At the evGW@r²SCAN level, ordered Ba$_{0.5}$Ca$_{0.5}$TiO$_{3}$ (Pmm2) (biaxially strained by -2.4% in the (100) plane) shows a calculated band gap of 4.52 eV. At the AM05 level, Cd$_{3}$S$_{2}$Se$_{3}$Sn$_{2}$ (R3m) (same cell size and shape as Sn$_{2}$Ge$_{3}$S$_{2}$Se$_{3}$) shows a calculated band gap of 0.00 eV. At the DFT (r2SCAN) level, Au3BiS4 (C2/m) shows a calculated band gap of 0.00 eV. At the DFT (r2SCAN) level, ordered Hg$_{0.2}$Mg$_{0.4}$Zn$_{0.4}$Se$_{0.2}$Te$_{0.8}$ (Cm) shows a calculated band gap of 0.74 eV. At the DFT (r2SCAN) level, CoFe$_{4}$NiPt$_{6}$ (P4/mmm) (pressurized to 8 GPa) shows a calculated band gap of 0.00 eV. According to hybrid DFT (HSE06), Cu$_{2}$InTe$_{4}$Y (P2/m) has a calculated band gap of 0.56 eV. At the DFT (r2SCAN) level, CCr$_{2}$La$_{2}$Si$_{2}$ (I4/mmm) (pressurized to 6 GPa) shows a calculated band gap of 0.00 eV. At the DFT (r2SCAN) level, V6TeSe (P-3) shows a calculated band gap of 0.00 eV. According to hybrid DFT (HSE06), Cu$_{2}$MgS$_{4}$Si (I$\bar{4}$2m) has a calculated band gap of 3.00 eV. In the lab, Cu2MgS4Si (orthorhombic, Pmn21) shows a band gap of 3.2 eV. According to hybrid DFT (HSE06), yttrium hypocarbide (R$\bar{3}$m) has a calculated band gap of 0.00 eV. Experiment gives it a band gap of 0 eV (metallic, no gap). At the HSE06+D3 level, C$_{8}$O$_{4}$Te$_{2}$ (Pnnm) ((001) plane strained biaxially by +3%, remaining dimensions unchanged) shows a calculated band gap of 1.77 eV. According to N12, NiPt$_{4}$RuSi$_{4}$ (Amm2) (+1% uniaxial deformation along [100], cell otherwise fixed) has a calculated band gap of 0.00 eV. According to TASK, NbS$_{3}$Se$_{5}$W$_{3}$ (P3m1) has a calculated band gap of 0.00 eV. At the DFT (r2SCAN) level, Mg4Sn3GeAs8 (P1) (+2% uniaxial strain along [001], other dimensions held) shows a calculated band gap of 0.97 eV. According to PBEsol+SOC, Ag$_{2}$U (Cmcm) has a calculated band gap of 0.00 eV. According to DFT (r2SCAN), C$_{4}$Pb$_{7}$Si (P3m1) has a calculated band gap of 0.00 eV. At the DFT (LDA) level, ordered Ba$_{0.25}$Sr$_{0.75}$Se$_{0.25}$Te$_{0.75}$ (Amm2) (biaxially strained by +1% in the (010) plane) shows a calculated band gap of 1.64 eV. At the hybrid DFT (HSE06) level, Pt4Ni3Sn (I4/mmm) (spins ferromagnetic) shows a calculated band gap of 0.00 eV. At the HISS level, AuC$_{2}$GeW$_{4}$ (P$\bar{6}$m2) shows a calculated band gap of 0.00 eV. At the MN12-SX level, AsKSeTe (R3m) shows a calculated band gap of 1.43 eV. According to r²SCAN+D3(BJ), Hf2VS2Se4 (P-3m1) (+1.6% uniaxial strain along [0001], other dimensions held) has a calculated band gap of 0.00 eV. At the PBEsol+D3 level, AlIn2Se3 (P1) (+2.4% uniaxial strain along [010]) shows a calculated band gap of 0.72 eV. According to evGW0@r²SCAN, InNaSnTe$_{4}$ (I$\bar{4}$) has a calculated band gap of 2.47 eV. At the HSE06+D3 level, ordered In$_{0.75}$Ga$_{0.25}$Se (R3m) ((0001) plane strained biaxially by +2%, remaining dimensions unchanged) shows a calculated band gap of 0.90 eV.